First-principles data

| Formula | System | Functional | Remark | Binding energy of the reactant on the surface before reaction (negative if bound) [eV] | Overall reaction energy, separated reactants to separated products [eV] | Reaction energy from the separated reactants to the adsorbed products, before desorption [eV] | ΔE_des of the gaseous product [eV] |
|---|---|---|---|---|---|---|---|
| α-cristobalite SiO2(101) with an F coverage of 4.9 nm⁻² | ligand transfer F* + CH3COOH → CH3COO* + HF, which hands CH3COO to a top Si atom (originally bonded to 3 O and 1 F), 1.63 nm² supercell | ωB97M-V//r²SCAN+rVV10 with a CCSD(T) cluster correction | not checked against measurements | -0.52 | 0.44 | -0.04 | 0.47 |